With r2SCAN, we obtain for TbTi4N6 [Cmcm] a mean atomic volume of 10.5 Å³/atom.
With r2SCAN, we obtain for BeAlB [F-43m] a ΔE$_f$ of -0.09 eV atom⁻¹.
With the study of a defect (r²SCAN, against HSE06's band edges), we obtain for N on O's site in brownmillerite Sr2In2O5 [Ima2] a defect formation energy at mid-gap under the most favorable growth conditions of 2.63 eV.
Calculations on Sn$_4$Ag$_4$La$_3$ [#71] with r2SCAN yield a net spin moment of 0.00 μ_B/atom.
Calculations on Ni$_2$Ba$_3$O$_6$ [#139] with r2SCAN (remark: the magnetic order is undecided) yield a maximum local moment m$_{max}$ of 0.92 μB, a net magnetization of 0.00 T, a magnitude of the spin polarization at the Fermi level of 0.00 % and a FM stabilisation energy against the most favourable competing order of -3 meV per magnetic atom.
Calculations on Al$_2$Zn$_3$Se$_6$ [#146] with HSE06 yield a net spin moment of 0.00 μ_B/atom.
Calculations on neutral $\mathrm{V_{N}}$ in Er$_5$Ge$_3$N [#193] (N-rich) with r2SCAN yield an E$_{form}$ of 3.34 eV.
With r²SCAN+rVV10, we obtain for Sc6CdTe2 [P-62m] a calculated VBM–CBM gap of 0.00 eV.